Simulation summary

[revPBE] cubic Cu3AgCl4 (space group No. 215): mean electron mass = 0.29 m_e
[PBEsol] orthorhombic HfTaN2 (space group No. 38), neutral nitrogen vacancy (site 2 of 2), 36-atom cell, from the pure elements: defect formation energy = 3.1 eV
[LDA] rhombohedral GeBi2Te4 (space group No. 160), 2D slab, 1 layer (remark: doubtful): electron affinity = 4.9 eV
[rev-vdW-DF2] tetragonal CuSnO2 (space group No. 99): volume = 16 Å³/atom
[PBE] corundum-type dithallium trioxide, neutral oxygen vacancy, 30-atom cell: mean outward shift of the defect site's first shell of neighbours = 0.029 Å, largest shift of a host atom = 0.199 Å
[PBE+D3(BJ)] BiSbSTe2 (space group R3m), sheet, 2 layers (remark: doubtful): ionization energy = 4.8 eV
[RPBE] InWO3 (space group Pm-3m) (remark: doubtful: it includes the strain energy of another functional's geometry): energy of formation = -1.4 eV/atom
[LDA] rhombohedral sodium metaniobate (NaNbO3) (space group No. 161), (11-20) surface plane, 10.8 Å film: surface energy = 1.2 J/m2
[PBE] orthorhombic K2AuSb (space group No. 63) (remark: doubtful): static permittivity = 14
[r2SCAN] orthorhombic WMoTe4 (space group No. 59): calculated smallest direct gap = 0.931 eV
[MACE-MPA-0 (machine-learned potential)] monoclinic Ti5Ni3Si8 (space group No. 6): shear modulus (Hill average) = 59.99 GPa, Young's modulus (Hill average) = 157.1 GPa, highest zone-centre vibration of the computed cell = 394.2 cm⁻¹
[PBE] tetragonal AlGaP2 (space group No. 115): static permittivity = 12
[LDA] normal spinel dimagnesium titanate (space group No. 227), chlorine-for-oxygen substitution, 12.5% Cl: net spin moment of the cell = 1 μB, largest spin moment on one atom = 0.439 μB
[r²SCAN+SOC] trigonal Nb4WCN4 (space group No. 156), fluorine-for-carbon substitution, 1 in 4: density of states within about 0.4 eV of the Fermi level = 0.197 states/eV per atom
[LDA] disodium sulfate-V, (010) surface plane, 11.9 Å film: mean distance to the nearest neighbour = 1.701 Å, distance between the film's outermost nuclei = 11.31 Å, shortest distance between two atoms = 1.463 Å
[r2SCAN] SiSn (space group P63mc), (11-20) surface, 4.2 Å film, hydrogen-capped: electron affinity = 2.6 eV